Task: estimate the ωB97M-V//PBE0-D3(BJ) result for the gas-phase reaction LaCp3(AsH3) → LaCp3 + AsH3 (remark: not checked against measurements).
Answer: bond dissociation enthalpy at 298 K 41.5 kJ/mol, Gibbs energy of reaction at 298 K and 1 bar 0.0 kJ/mol, Gibbs energy of reaction at 500 K and 1 bar -30 kJ/mol and Gibbs energy of reaction at 700 K and 1 bar -60 kJ/mol